{"compound": "InV2O5", "space_group": "Cmcm", "method": "r2SCAN", "bulk modulus [GPa]": 176}